Calculated properties

According to r²SCAN, LiNaTaNbSe6 in Amm2, no. 38 (superlattice period 2 + 2) has a mean separation ⟨d⟩ between niobium and its 4 closest neighbors of 2.417 Å.